Computed values

Compound; Symmetry; Case; experiment; Method; Result
Ga2Al3N4P; Imm2; -; -; HSE06 hybrid DFT; "aggregate compressional wave velocity VP 8.534 km/s; transverse acoustic velocity vT in polycrystalline form 4.917 km/s; Debye temperature from elastic wave velocities 705.1 K"
MgSr3N; Pm-3m; -; -; SOGGA; "density of states N(E) averaged over approximately EF ± 0.2 eV 0.770 states/eV per atom; Voigt–Reuss–Hill shear modulus 23.61 GPa; aggregate Young's modulus Y (VRH) 58.02 GPa; c11 66.07 GPa; c12 20.41 GPa; c44 24.15 GPa"
SrCuO6I; P312; -0.75% uniaxial strain along [1-100]; -; optB88-vdW+U; computed band-gap energy 0.92 eV
Sn2Ir2Cd; P-3m1; -; -; r2SCAN+D3(BJ)-ATM; average volume per atom 19.2 Å³/atom
SrZn2InGa; I4mm; -; -; r2SCAN meta-GGA; "density of states N(E) averaged over approximately EF ± 0.2 eV 0.320 states/eV per atom; polarization-averaged intraband plasma energy 5.784 eV; unscreened plasma energy in the basal plane 5.536 eV; c-axis unscreened plasma energy 6.250 eV; ρ × λ (directional average) 14.19 10⁻¹⁶ Ω m²; ab-plane ρ × λ 14.79 10⁻¹⁶ Ω m²"
SnMg2GeN4; Pc; -; -; GGA-PBEsol; "average ε∞ 5.568; orientationally averaged refractive index in the long-wavelength limit 2.360"
SnPbO3; C2/m; -; SnPbO3 (phase not stated): density 8.1 g/cm³; r2SCAN+rVV10; "length of lattice vector a 14.22 angstrom; lattice parameter b 3.241 angstrom; c lattice constant 7.559 angstrom; mass per unit volume 8.193 g/cm3; mean nearest-neighbour (NN) spacing 2.092 angstrom; angle between the a and c axes of the conventional cell 119.6 degrees"
Ga2BaS2Se2; Cccm; -; -; DFT-LDA; computed minimum direct band gap 2.115 eV
Al2CuNi; P3m1; -; -; GGA-PBEsol; "density of states N(E) averaged over approximately EF ± 0.2 eV 0.417 states/eV per atom; ⟨vF⟩ 5.560 10⁵ m/s; Voigt–Reuss–Hill shear modulus 47.13 GPa; aggregate Young's modulus Y (VRH) 125.5 GPa; c11 177.7 GPa; c12 92.07 GPa"
CuYOTe; P4/nmm; -; -; PET-OMAD-S (machine-learned potential); lowest optical-branch frequency at the BZ center (negative for an imaginary mode) 56.05 cm-1
Ni2Si; P4/nmm; -; Ni2Si (orthorhombic, Pnma): resistivity 25 μΩ cm (approximate); r2SCAN meta-GGA; ρ(300 K) 16.5 uOhm cm
Ga2Mg6N; Fm-3m; -; -; DFT-LDA; enthalpy of formation -0.39 eV/atom
PtPd2; I4/mmm; -; -; GGA-PBEsol; Debye temperature from elastic wave velocities 274.7 K
NiPd2RuGe2; P-4m2; ε_[001] = +0.5%, uniaxial; -; HSE06 hybrid DFT; lowest optical-branch frequency at the BZ center (negative for an imaginary mode) 81.37 cm-1
AlIn4P4Sb; Imm2; -; -; HSE06 hybrid DFT; computed band-gap energy 1.00 eV
K2SO3; P-3m1; -; -; r2SCAN+D3(BJ); computed band-gap energy 5.38 eV